DFT results

r²SCAN gives the (010) surface of SrPb4Se5 (Immm) (9.2 Å film) a calculated direct gap Eg,dir of 1.442 eV. TASK gives an ultrathin sheet of Te2Se (R3m, #160) (number of layers: 2) a calculated direct gap Eg,dir of 0.919 eV.